LDA run on InAl₅N₆ [P3m1] finished: theoretical direct band gap = 1.459 eV
HSE06 run on WCu₂Zn [P4/mmm] finished: V/N = 13 Å³ per atom
HSE06+D3 run on Bi₃SbSeTe₅ [R3m] finished: V/N = 33 Å³ per atom
HSE03 run on cubic titanium trialuminide finished: density of states N(E) averaged over approximately EF ± 0.2 eV = 0.539 states/eV per atom, ⟨vF⟩ = 5.445 10⁵ m/s, polycrystalline shear modulus in the Voigt-Reuss-Hill approximation = 75.83 GPa, Young's modulus (Voigt–Reuss–Hill average) = 186.1 GPa, elastic stiffness constant C11 = 206.1 GPa, elastic stiffness constant C12 = 67.40 GPa [experimental value: TiAl3 (tI8, I4/mmm): shear modulus 93 GPa (polycrystal, average of single-crystal constants); TiAl3 (I4/mmm): Young's modulus 215 GPa]
HSE06+D3 run on beta-krypton difluoride [P4₂/mnm], P = 2 GPa finished: V/N = 19 Å³ per atom
HLE16 run on tin(IV) sulfide [Fd-3m], +1.2% [001]/[110] shear strain (remark: doubtful) finished: harmonic mean of the directional hole effective masses = 1.309 m0
rVV10 run on Pb₂GeBr₆ [R-3m] finished: elastic stiffness constant C33 = 23.88 GPa, elastic stiffness constant C44 = 8.41 GPa, Poisson's ratio (Voigt–Reuss–Hill average) = 0.309
B1WC run on TiSn2S3Se3 [R3] finished: theoretical direct band gap = 1.356 eV
PBEsol run on VMnFeMg [F-43m] (remark: doubtful) finished: V/N = 12 Å³ per atom
r²SCAN run on Hf₂TiO [Cc] finished: enthalpy of formation = -1.4 eV/atom
sX-LDA run on LiCd₂AlSe₄ [I-4] finished: theoretical E_gap = 2.5 eV
PBEsol+DMFT run on CoNiAg₁₄ [Cmmm] finished: theoretical E_gap = 0.0 eV
MACE-MPA-0 (machine-learned potential) run on Ba₂HfO₄ [I4/mmm] finished: V/N = 17 Å³ per atom
MACE-MPA-0 (machine-learned potential) run on PdPtCu₂O₄ [P2/m], -2% [001] uniaxial strain finished: strain energy per atom = 2.112 meV atom⁻¹, uniaxial stress (tension positive) = -2.922 GPa
r²SCAN run on K₂SnAs₂ [Ibam], -0.8% [010] uniaxial strain (remark: doubtful) finished: CBM effective mass = 0.19 m0
HSE06+D3(BJ) run on C₂₄Cl₁₆N₂ [P2₁/c] finished: theoretical direct band gap = 2.096 eV
OFR2 run on TaNbMo₈ [P4/m], (100) biaxial strain, ε = +1% finished: theoretical E_gap = 0.0 eV
PBEsol run on CeFe₂Mg₃ [P6/mmm], lattice fixed to that of CeFe₂Al₃ (remark: doubtful) finished: ⟨dNN⟩ = 2.604 Å, average distance from the Mg site to its 8 nearest neighbors = 2.570 Å
r²SCAN run on Ba₃N [Cmme] finished: density = 3.998 g/cm3, ⟨dNN⟩ = 2.941 Å, a-axis length = 7.040 Å, lattice constant b = 23.10 Å, average distance from the N site to its 4 nearest neighbors = 2.564 Å
HSE06 run on LaMnNP [P4/nmm], non-spin-polarized finished: V/N = 15 Å³ per atom
MACE-MPA-0 (machine-learned potential) run on YScSe [P4/nmm], (001) biaxial strain, ε = +0.8% finished: V/N = 22 Å³ per atom
B3PW91 run on Ga3AlN3P [R3m], -1.5% biaxial strain in the (0001) plane finished: theoretical E_gap = 1.2 eV
PET-OMat-S (machine-learned potential) run on Ta₂Cr₃Cu [R-3m] finished: elastic stiffness constant C44 = 80.93 GPa, Poisson's ratio (Voigt–Reuss–Hill average) = 0.329, longitudinal sound speed in the polycrystalline material = 5.278 km s⁻¹, speed of sound (shear waves, polycrystal) = 2.667 km s⁻¹, elastic Debye temperature θD = 371.7 K
r2SCAN+D3(BJ) run on TiRe2S4Se2 [P3m1] finished: density of states N(E) averaged over approximately EF ± 0.2 eV = 0.539 states/eV per atom
PBEsol run on RuPd₃Ge₂Si₂ [P4mm] finished: a-axis length = 3.342 Å, c lattice constant = 10.30 Å, density = 8.969 g/cm3, ⟨dNN⟩ = 2.481 Å, minimum first-shell distance around Pd = 2.469 Å, distance from Pd to its farthest first-shell neighbor = 2.959 Å
PBEsol run on BaIr₂Ga₅ [Immm] finished: enthalpy of formation = -0.5 eV/atom
r²SCAN run on CsInZnSe₂ [Cmme] (remark: doubtful) finished: harmonic mean of the directional hole effective masses = 0.236 m0
LDA run on C2H6Zn [P21/c] finished: theoretical E_gap = 4.3 eV
r²SCAN run on orthorhombic magnesium silicon nitride [Pna2₁], P = 6 GPa finished: threshold energy for strong absorption (10 per micrometer) = 6.186 eV, optical reflectivity at a wavelength of 589 nm = 11.59 %, index of refraction at 589 nm = 2.032, optical constant k at λ = 589 nm = 0.000, index of refraction at 193 nm = 2.946, optical constant k at λ = 193 nm = 0.380
r2SCAN+D3(BJ) run on Hf₂TiS₅Se [P3m1] (remark: doubtful: the gap is so narrow that the bands may be inverted) finished: CBM effective mass = 1.08 m0
PBEsol run on Mg₂In₂O₅ [P6₃/mmc] finished: theoretical direct band gap = 1.643 eV
r²SCAN run on Rb₂GeClBr₅ [I4mm], (001) biaxial strain, ε = +0.8% finished: V/N = 32 Å³ per atom